Formula	Space group	Method	Remark	Directionally averaged hole effective mass (harmonic mean) [mₑ]
TlGeF2Br	P21/m	r²SCAN+rVV10	-	0.812
Ca2Y3LuO8	Cm	r2SCAN meta-GGA	doubtful	1.479